Within r2SCAN meta-GGA, Ba$_3$Ti$_3$O$_{12}$B$_2$ in P$\bar{6}$2m, #189 is found to have a ρ$_{calc}$ of 4.99 g/cm³, an energy above the convex hull of competing phases of 14 meV per atom and a cohesive energy of 6.55 eV per atom.
Li2CdSi in P63/mmc was studied in r2SCAN meta-GGA, where its ρ$_{calc}$ equals 3.60 g/cm³, its energy above the convex hull of competing phases equals -10 meV per atom, its cohesive energy equals 2.47 eV per atom and its DOS at E$_F$ equals 0.08 per eV per atom.